Calculated properties

compound; symmetry; system; functional; result
CuV2O6; P4/mmm; -; the learned potential PET-OMATPES, at its own relaxed structure and not DFT's; "volume of the structure optimised with an ML potential alone 27.02 A^3/atom; energy of formation from structural optimisation using only a machine-learning force field -2.005 eV per atom; MLIP E_hull (MLIP-relaxed structure) 58 meV/atom"
potassium silver fluoride K₂Ag₂F₉; C2/m; -; r²SCAN; computed minimum direct band gap 0.56 eV
calcium rhodium niobium oxide Ca₂RhNbO₆; P2₁/c; gap: HSE06, wavelength: 589, thickness: 500; r²SCAN; computed Kane energy at the minimum direct band gap 0.00 eV
Re-Ir compound ReIr; Pmma; -; PBE; "density 21.58 g/cm³; energy relative to the most stable decomposition products -109 meV/atom; atomisation energy per atom 7.88 eV per atom; D(EF) 0.52 per eV per atom"
aluminum molybdenum oxide AlMoO₄; C2/m; -; r²SCAN; V/N 9.8 A^3/atom
Tl3TaSe4; I-43m; -; r2SCAN+rVV10; magnetic moment per atom 0.00 μ_B/atom
NaMoSi₂O₆; C2/c; -; HSE06; "computed minimum direct band gap 4.01 eV; density 4.00 g/cm³"
BaCoWO6; P312; double counting: following, kelvin: 600; PBEsol+DMFT at 600 K; share of the density of states projected onto magnetic ions at the poorer edge of that gap 74 %